A Zn atom (bonded to 4 O and 1 H; to 4 O without the defect; 1.77 Å from the defect) at an O vacancy holding one H (charge -1; as H on metal; the missing O was bonded to 2 In and 2 Zn; nearest metals Zn at 1.7 Å, Zn at 2.0 Å, In at 2.3 Å, In at 2.4 Å and Ga at 3.5 Å) in In-Ga-Zn oxide (amorphous, 5:1:3 metal atomic ratio) was studied in r2SCAN (remark: such values missed their lab check; a learned potential made the glass; it may ionize in a larger cell; metals trap two of the electrons, and in HSE06 such forms are almost never as stable as charge +1), where its ⁶⁷Zn quadrupole coupling C_Q (eQV_zz/h) equals 21.6 MHz and its quadrupolar asymmetry parameter ηQ equals 0.15.